At the GGA-PBE level, cubic Yb₃SbN [Pm3̄m, cubic] shows a density of 9.87 g/cm³, a cohesive energy of 3.69 eV/atom and a states at Fermi level of 0.83 per eV per atom.
According to r²SCAN+rVV10, K2Te5 [Cmcm] has a density of 4.63 g/cm³ and a cohesive energy of 2.67 eV/atom.
At the r²SCAN+rVV10 level, hexagonal CaPd₃As₂ [P6/mmm, hexagonal] shows a density of 7.67 g/cm³, an energy above competing phases of 181 meV/atom, a cohesive energy of 4.21 eV/atom and a states at Fermi level of 0.57 per eV per atom.
At the r²SCAN+U level, CuCoF6 [P2/c] shows a density of 4.27 g/cm³.
According to r²SCAN, LiCrMoCl7 [C2] has a density of 2.89 g/cm³, an energy above competing phases of 8 meV/atom and a cohesive energy of 3.48 eV/atom.
At the r²SCAN level, monoclinic ThTi₂N₄ [C2/c, monoclinic] shows a density of 7.02 g/cm³, an energy above competing phases of 35 meV/atom and a cohesive energy of 6.64 eV/atom.
At the r²SCAN level, orthorhombic BaGe₆ [Cmcm, orthorhombic] shows a density of 5.89 g/cm³, an energy above competing phases of 91 meV/atom, a cohesive energy of 3.80 eV/atom and a states at Fermi level of 0.31 per eV per atom.
According to r²SCAN, defect chalcopyrite CdIn₂Te₄ has a density of 5.56 g/cm³, an energy above competing phases of -18 meV/atom and a cohesive energy of 2.65 eV/atom. Experimentally, it has a density of 5.9 g/cm³ (defect chalcopyrite).
According to GGA-PBE, K2TiBr6 [P21/c] has a density of 3.22 g/cm³, an energy above competing phases of 0 meV/atom and a cohesive energy of 3.18 eV/atom.
According to r²SCAN, tetragonal TaWB₂O₈ [I4̄m2, tetragonal] has a density of 8.04 g/cm³, an energy above competing phases of 57 meV/atom and a cohesive energy of 6.85 eV/atom.
At the r²SCAN level, orthorhombic AgXeF₄ [Pmna, orthorhombic] shows a density of 4.82 g/cm³, an energy above competing phases of 26 meV/atom and a cohesive energy of 2.00 eV/atom.
At the GGA-PBE level, Y3Pt7Be2 [R-3m] shows a density of 13.38 g/cm³, an energy above competing phases of -36 meV/atom, a cohesive energy of 5.94 eV/atom and a states at Fermi level of 0.39 per eV per atom.
According to r²SCAN, trigonal Li₂LaSb₂ [P3̄m1, trigonal] (no spin) has a density of 4.69 g/cm³, a cohesive energy of 3.33 eV/atom and a states at Fermi level of 0.66 per eV per atom.
According to r²SCAN, PbYCuSe3 [Cmcm] has a density of 6.80 g/cm³, an energy above competing phases of -6 meV/atom and a cohesive energy of 4.26 eV/atom. As measured, PbYCuSe3 (orthorhombic) has a density of 6.9279 g/cm³ (calculated from X-ray cell).
According to r²SCAN+U+rVV10, monoclinic LiV₂O₃(OH) [P2₁/m, monoclinic] has a density of 4.04 g/cm³ and an energy above competing phases of 29 meV/atom.
According to r²SCAN+U, Co2O(PO4) [C2/c] has a density of 4.39 g/cm³.
According to r²SCAN+rVV10, triclinic PtCOCl₂ [P1̄, triclinic] has a density of 4.66 g/cm³ and a cohesive energy of 4.57 eV/atom.
At the r²SCAN level, orthorhombic Na₂PtO₂F₂ [Pbam, orthorhombic] shows a density of 6.18 g/cm³, an energy above competing phases of 166 meV/atom and a cohesive energy of 3.96 eV/atom.
At the r²SCAN+rVV10 level, triclinic PtSe₂Br₆ [P1̄, triclinic] shows a density of 5.13 g/cm³, an energy above competing phases of 60 meV/atom and a cohesive energy of 2.49 eV/atom.
At the GGA-PBE level, cubic NaFeO₃ [Fd3̄m, cubic] shows a density of 3.67 g/cm³, an energy above competing phases of 120 meV/atom, a cohesive energy of 4.30 eV/atom and a states at Fermi level of 0.08 per eV per atom.
At the r²SCAN+D4 level, 4H-CdI₂ shows a density of 5.53 g/cm³ and an energy above competing phases of -80 meV/atom. When CdI2 (P63mc) is measured, the density is 5.67 g/cm³.
At the r²SCAN level, monoclinic Cr₃OsO₆(OH)₂ [C2/m, monoclinic] shows a density of 6.30 g/cm³.
According to r²SCAN, monoclinic NaCaScF₆ [C2/c, monoclinic] has a density of 3.34 g/cm³, an energy above competing phases of 40 meV/atom and a cohesive energy of 5.34 eV/atom.
According to r²SCAN+U, RbV2O5 [P1] has a density of 3.21 g/cm³ and an energy above competing phases of 67 meV/atom.
At the r²SCAN+rVV10 level, tetragonal Y₃BiO₄Br₄ [P4mm, tetragonal] shows a density of 5.87 g/cm³ and a cohesive energy of 5.51 eV/atom.
At the GGA-PBE level, KFeF4 [Cmc21] shows a density of 2.99 g/cm³, an energy above competing phases of 13 meV/atom and a cohesive energy of 4.19 eV/atom.
According to r²SCAN+U, tetragonal SrCa₃Mn₂O₈ [P4mm, tetragonal] has a density of 4.46 g/cm³ and an energy above competing phases of 13 meV/atom.
At the r²SCAN+U level, orthorhombic NiFeVO₄ [Imma, orthorhombic] shows a density of 5.22 g/cm³ and an energy above competing phases of -18 meV/atom.
At the GGA-PBE level, orthorhombic Fe₂(PO₄)F₃ [Ima2, orthorhombic] shows a density of 2.65 g/cm³ and a cohesive energy of 4.87 eV/atom.
At the r²SCAN level, Yb3Tl [Pm-3m] shows a density of 10.35 g/cm³, a cohesive energy of 2.32 eV/atom and a states at Fermi level of 2.02 per eV per atom.
According to r²SCAN, monoclinic Mg₂Ga₂O₅ [Cm, monoclinic] has a density of 4.89 g/cm³ and a cohesive energy of 5.02 eV/atom.
At the r²SCAN level, hexagonal Sm₂O₃ [P6₃22, hexagonal] shows a density of 6.92 g/cm³ and an energy above competing phases of 437 meV/atom. In experiments on Sm2O3 (phase not stated), the density is 7.43 g/cm³ (approximate).